Simulation summary

[DFT-r2SCAN] a-InGaZnO4, O atom (neighbours Zn at 1.93 Å (which has 4 O), Zn at 1.93 Å (4 O), Ga at 1.97 Å (5 O), In at 2.34 Å (6 O); 2.74 Å from the defect) at interstitial H (charge 0; as H on metal; nearest metals Zn at 1.8 Å, Zn at 2.3 Å, In at 3.2 Å, Ga at 3.2 Å and In at 3.3 Å) (remark: a learned potential made the glass; the structure isn't a minimum in HSE06; this form is never the stable one in HSE06): ¹⁷O Fermi contact term = -14.3 MHz, principal ¹⁷O HFCC (smallest in magnitude) = -5.7 MHz, ¹⁷O hyperfine coupling Ayy (intermediate-magnitude principal value) = -5.8 MHz, oxygen-17 principal hyperfine parameter A of largest magnitude = -31.4 MHz
[HSE06 on r2SCAN geometries] Ga-Zn-O in the amorphous phase (Ga:Zn at. ratio 1:2), O atom (neighbours Zn at 1.88 Å (which has 4 O), Zn at 1.98 Å (4 O), Ga at 2.09 Å (4 O), Zn at 2.10 Å (4 O); 3.03 Å from the defect) at an O vacancy (charge +1; the missing O was bonded to 1 Ga and 3 Zn; nearest metals Ga at 1.9 Å, Zn at 2.2 Å, Zn at 2.3 Å, Zn at 2.5 Å and Zn at 3.5 Å) (remark: not checked against measurements; a learned potential made the glass; it may ionize in a larger cell; this form is never the stable one in HSE06): ¹⁷O Fermi contact term = -93.0 MHz, principal ¹⁷O HFCC (smallest in magnitude) = -84.0 MHz, ¹⁷O hyperfine coupling Ayy (intermediate-magnitude principal value) = -85.0 MHz, oxygen-17 principal hyperfine parameter A of largest magnitude = -109 MHz
[HSE06 on r2SCAN geometries] amorphous Ga2O3, O atom (neighbours Ga at 1.85 Å (which has 4 O), Ga at 1.94 Å (4 O), Ga at 1.98 Å (5 O); 3.49 Å from the defect) at an O vacancy (charge +1; the missing O was bonded to 3 Ga; nearest metals Ga at 1.9 Å, Ga at 2.3 Å, Ga at 2.9 Å, Ga at 3.2 Å and Ga at 3.5 Å) (remark: not checked against measurements; a learned potential made the glass; this form is never the stable one in HSE06): ¹⁷O Fermi contact term = -49.3 MHz, principal ¹⁷O HFCC (smallest in magnitude) = -39.7 MHz, ¹⁷O hyperfine coupling Ayy (intermediate-magnitude principal value) = -40.0 MHz, oxygen-17 principal hyperfine parameter A of largest magnitude = -68.2 MHz
[LAK on r2SCAN geometries] Ga-Zn-O in the amorphous phase (Ga:Zn at. ratio 1:5), O atom (neighbours Ga at 1.86 Å (which has 4 O), Zn at 1.95 Å (3 O), Zn at 2.00 Å (4 O), Zn at 2.02 Å (4 O); 3.37 Å from the defect) at an O vacancy (charge +1; the missing O was bonded to 4 Zn; nearest metals Zn at 1.8 Å, Zn at 1.9 Å, Zn at 2.4 Å, Zn at 3.0 Å and Zn at 3.1 Å) (remark: not checked against measurements; a learned potential made the glass; this form is never the stable one in HSE06): ¹⁷O Fermi contact term = -34.6 MHz, principal ¹⁷O HFCC (smallest in magnitude) = -27.3 MHz, ¹⁷O hyperfine coupling Ayy (intermediate-magnitude principal value) = -27.5 MHz, oxygen-17 principal hyperfine parameter A of largest magnitude = -49.0 MHz
[HSE06 on r2SCAN geometries] amorphous indium gallium zinc oxide with an atomic ratio of In:Ga:Zn = 5:1:3, O atom (neighbours Zn at 1.87 Å (which has 3 O), Zn at 2.01 Å (4 O), In at 2.16 Å (5 O), In at 2.34 Å (6 O); 3.56 Å from the defect) at an O vacancy (charge +1; the missing O was bonded to 2 In, 1 Ga and 1 Zn; nearest metals Ga at 1.8 Å, Zn at 2.0 Å, In at 2.5 Å, In at 3.0 Å and Ga at 3.5 Å) (remark: not checked against measurements; a learned potential made the glass; this form is never the stable one in HSE06): ¹⁷O Fermi contact term = -21.6 MHz, principal ¹⁷O HFCC (smallest in magnitude) = -10.6 MHz, ¹⁷O hyperfine coupling Ayy (intermediate-magnitude principal value) = -10.7 MHz, oxygen-17 principal hyperfine parameter A of largest magnitude = -43.5 MHz
[LAK on r2SCAN geometries] In-Zn-O in the amorphous phase (In:Zn at. ratio 1:1), O atom (neighbours Zn at 1.94 Å (which has 4 O), Zn at 1.96 Å (4 O), Zn at 2.04 Å (4 O), Zn at 2.05 Å (4 O); H at 2.23 Å; 2.23 Å from the defect) at interstitial H (charge 0; as H on metal; nearest metals Zn at 1.7 Å, In at 2.1 Å, Zn at 2.4 Å, Zn at 2.9 Å and In at 3.0 Å) (remark: a learned potential made the glass; the structure isn't a minimum in HSE06; this form is never the stable one in HSE06): ¹⁷O Fermi contact term = -52.4 MHz, principal ¹⁷O HFCC (smallest in magnitude) = -29.9 MHz, ¹⁷O hyperfine coupling Ayy (intermediate-magnitude principal value) = -30.3 MHz, oxygen-17 principal hyperfine parameter A of largest magnitude = -96.9 MHz
[HSE06 on r2SCAN geometries] amorphous Ga-Zn oxide (Ga:Zn = 5:1), O atom (neighbours Ga at 1.80 Å (which has 3 O), Ga at 2.04 Å (5 O), Ga at 2.09 Å (5 O); 2.95 Å from the defect) at an O vacancy (charge +1; the missing O was bonded to 3 Ga and 1 Zn; nearest metals Ga at 1.6 Å, Ga at 1.9 Å, Zn at 2.6 Å, Ga at 2.8 Å and Ga at 3.6 Å) (remark: not checked against measurements; a learned potential made the glass; this form is never the stable one in HSE06): ¹⁷O Fermi contact term = -32.3 MHz, principal ¹⁷O HFCC (smallest in magnitude) = -10.0 MHz, ¹⁷O hyperfine coupling Ayy (intermediate-magnitude principal value) = -10.8 MHz, oxygen-17 principal hyperfine parameter A of largest magnitude = -76.1 MHz
[LAK on r2SCAN geometries] amorphous indium gallium zinc oxide with an atomic ratio of In:Ga:Zn = 1:3:2, O atom (neighbours Ga at 1.86 Å (which has 3 O), Ga at 1.88 Å (4 O), Zn at 1.96 Å (4 O); 2.74 Å from the defect) at an O vacancy holding one H (charge 0; as H on metal; the missing O was bonded to 1 Ga and 3 Zn; nearest metals Zn at 1.4 Å, Ga at 1.8 Å, Ga at 3.2 Å, Zn at 3.4 Å and Ga at 3.6 Å) (remark: not checked against measurements; a learned potential made the glass; this form is never the stable one in HSE06): ¹⁷O Fermi contact term = -57.7 MHz, principal ¹⁷O HFCC (smallest in magnitude) = -46.9 MHz, ¹⁷O hyperfine coupling Ayy (intermediate-magnitude principal value) = -47.2 MHz, oxygen-17 principal hyperfine parameter A of largest magnitude = -79.1 MHz
[HSE06 on r2SCAN geometries] amorphous indium gallium zinc oxide with an atomic ratio of In:Ga:Zn = 3:1:2, O atom (neighbours Zn at 1.99 Å (which has 4 O), In at 2.12 Å (4 O), In at 2.13 Å (6 O), In at 2.45 Å (6 O); 3.62 Å from the defect) at an O vacancy holding one H (charge 0; as H on metal; the missing O was bonded to 3 In and 1 Ga; nearest metals In at 2.0 Å, Ga at 2.1 Å, In at 2.2 Å, In at 2.3 Å and Zn at 3.2 Å) (remark: not checked against measurements; a learned potential made the glass; it may ionize in a larger cell; this form is never the stable one in HSE06): ¹⁷O Fermi contact term = -62.0 MHz, principal ¹⁷O HFCC (smallest in magnitude) = -45.3 MHz, ¹⁷O hyperfine coupling Ayy (intermediate-magnitude principal value) = -45.6 MHz, oxygen-17 principal hyperfine parameter A of largest magnitude = -95.1 MHz
[LAK on r2SCAN geometries] In-Ga-O in the amorphous phase (In:Ga at. ratio 1:2), O atom (neighbours In at 2.08 Å (which has 5 O), In at 2.13 Å (4 O), In at 2.23 Å (6 O); 3.17 Å from the defect) at an O vacancy (charge +1; the missing O was bonded to 1 In and 2 Ga; nearest metals Ga at 1.7 Å, In at 2.1 Å, Ga at 2.5 Å, In at 3.1 Å and Ga at 3.6 Å) (remark: not checked against measurements; a learned potential made the glass; this form is never the stable one in HSE06): ¹⁷O Fermi contact term = -22.6 MHz, principal ¹⁷O HFCC (smallest in magnitude) = -13.8 MHz, ¹⁷O hyperfine coupling Ayy (intermediate-magnitude principal value) = -14.2 MHz, oxygen-17 principal hyperfine parameter A of largest magnitude = -39.9 MHz
[DFT-r2SCAN] amorphous indium gallium zinc oxide with an atomic ratio of In:Ga:Zn = 1:1:2, O atom (neighbours Zn at 1.93 Å (which has 4 O), In at 2.09 Å (6 O), In at 2.22 Å (6 O); 3.24 Å from the defect) at an O vacancy (charge +1; the missing O was bonded to 1 In and 2 Zn; nearest metals Zn at 1.9 Å, In at 2.0 Å, Zn at 2.4 Å, Zn at 2.8 Å and In at 3.4 Å) (remark: not checked against measurements; a learned potential made the glass; this form is never the stable one in HSE06): ¹⁷O Fermi contact term = -40.4 MHz, principal ¹⁷O HFCC (smallest in magnitude) = -29.1 MHz, ¹⁷O hyperfine coupling Ayy (intermediate-magnitude principal value) = -29.2 MHz, oxygen-17 principal hyperfine parameter A of largest magnitude = -62.8 MHz
[HSE06 on r2SCAN geometries] In-Ga-O in the amorphous phase (In:Ga at. ratio 1:1), O atom (neighbours Ga at 1.83 Å (which has 3 O), In at 2.24 Å (6 O), In at 2.36 Å (7 O), In at 2.59 Å (6 O); 2.9 Å from the defect) at an O vacancy (charge +1; the missing O was bonded to 1 In and 2 Ga; nearest metals Ga at 1.7 Å, Ga at 1.7 Å, In at 2.6 Å, In at 3.6 Å and In at 3.9 Å) (remark: not checked against measurements; a learned potential made the glass; this form is never the stable one in HSE06): ¹⁷O Fermi contact term = -41.4 MHz, principal ¹⁷O HFCC (smallest in magnitude) = -20.7 MHz, ¹⁷O hyperfine coupling Ayy (intermediate-magnitude principal value) = -21.0 MHz, oxygen-17 principal hyperfine parameter A of largest magnitude = -82.7 MHz
[LAK on r2SCAN geometries] amorphous indium gallium zinc oxide with an atomic ratio of In:Ga:Zn = 2:3:1, O atom (neighbours Ga at 1.87 Å (which has 4 O), In at 2.10 Å (4 O), In at 2.25 Å (6 O); 3.1 Å from the defect) at an O vacancy holding one H (charge 0; as H on metal; the missing O was bonded to 2 In, 1 Ga and 1 Zn; nearest metals In at 1.9 Å, In at 2.0 Å, In at 2.6 Å, In at 2.8 Å and Ga at 3.4 Å) (remark: not checked against measurements; a learned potential made the glass; this form is never the stable one in HSE06): ¹⁷O Fermi contact term = -76.0 MHz, principal ¹⁷O HFCC (smallest in magnitude) = -60.0 MHz, ¹⁷O hyperfine coupling Ayy (intermediate-magnitude principal value) = -60.0 MHz, oxygen-17 principal hyperfine parameter A of largest magnitude = -108 MHz
[HSE06 on r2SCAN geometries] amorphous indium gallium zinc oxide with an atomic ratio of In:Ga:Zn = 4:2:3, O atom (neighbours Ga at 1.85 Å (which has 3 O), Zn at 2.03 Å (5 O), Zn at 2.07 Å (4 O), Zn at 2.22 Å (5 O); 3.2 Å from the defect) at an O vacancy (charge +1; the missing O was bonded to 1 In, 1 Ga and 2 Zn; nearest metals Ga at 1.9 Å, Zn at 2.2 Å, Zn at 2.2 Å, In at 2.9 Å and Ga at 3.2 Å) (remark: not checked against measurements; a learned potential made the glass; this form is never the stable one in HSE06): ¹⁷O Fermi contact term = -35.3 MHz, principal ¹⁷O HFCC (smallest in magnitude) = -19.5 MHz, ¹⁷O hyperfine coupling Ayy (intermediate-magnitude principal value) = -19.8 MHz, oxygen-17 principal hyperfine parameter A of largest magnitude = -66.8 MHz
[LAK on r2SCAN geometries] amorphous indium gallium zinc oxide with an atomic ratio of In:Ga:Zn = 2:1:2, O atom (neighbours Zn at 2.02 Å (which has 3 O), Zn at 2.09 Å (4 O), In at 2.15 Å (5 O), In at 2.18 Å (6 O); 2.74 Å from the defect) at an O vacancy (charge +1; the missing O was bonded to 1 In and 3 Zn; nearest metals Zn at 1.6 Å, Zn at 1.9 Å, In at 2.5 Å, Zn at 3.2 Å and Zn at 3.5 Å) (remark: not checked against measurements; a learned potential made the glass; this form is never the stable one in HSE06): ¹⁷O Fermi contact term = -36.2 MHz, principal ¹⁷O HFCC (smallest in magnitude) = -30.7 MHz, ¹⁷O hyperfine coupling Ayy (intermediate-magnitude principal value) = -30.9 MHz, oxygen-17 principal hyperfine parameter A of largest magnitude = -47.0 MHz
[DFT-r2SCAN] Ga-Zn-O in the amorphous phase (Ga:Zn at. ratio 1:1), O atom (neighbours Ga at 1.86 Å (which has 4 O), Ga at 1.88 Å (3 O), Zn at 1.96 Å (4 O); 3.07 Å from the defect) at an O vacancy (charge +1; the missing O was bonded to 2 Ga and 1 Zn; nearest metals Ga at 1.8 Å, Zn at 2.5 Å, Ga at 2.7 Å, Zn at 3.6 Å and Ga at 3.7 Å) (remark: not checked against measurements; a learned potential made the glass; this form is never the stable one in HSE06): ¹⁷O Fermi contact term = -70.0 MHz, principal ¹⁷O HFCC (smallest in magnitude) = -58.7 MHz, ¹⁷O hyperfine coupling Ayy (intermediate-magnitude principal value) = -59.1 MHz, oxygen-17 principal hyperfine parameter A of largest magnitude = -92.1 MHz